First-principles data

HSE06 ΔSCF on r2SCAN+rVV10 geometries gives a C atom (in C5H5Ni; bonded to H, 2 C and Ni; one of 5 alike) of the adsorbed product of the step Si-H* + NiCp2 → Si-Ni(C5H5)* + CpH on Si(100)-(2×1) with the dangling bond of every dimer atom saturated by one H (surface coverage 0.85 nm⁻²) (remark: not checked against measurements; the product may have lower forms; less sure, as electrons probably drifted into a level that the hole pulls down) a core-level C 1s binding-energy shift (relative to C bonded to 4 H in gaseous CH4) of -1.60 eV.
r2SCAN+rVV10 gives tetragonal (P42/nmc) Hf0.5Zr0.5O2 with Sr on 6.25% of the cation sites and W on 6.25% of the cation sites (stress-free, one quasi-random Hf14Zr14Sr2W2O64 cell) (remark: the tetragonal cell is distorted, and is tetragonal only on average) a volume per cation site of 34.19 Å³.